Calculated properties

1. C30H34O2 (P-1): r2SCAN+rVV10 shifted to the HSE06 gap RI at 589 nm (29° from the c axis) 1.65, real part of the refractive index at 589 nm with the electric field 36° off the a axis 1.83, refractive index for 589 nm light polarised at an angle of 56° to the b-axis 1.93
2. Zr3Zn4In2 (C2/m): r2SCAN compression modulus 108 GPa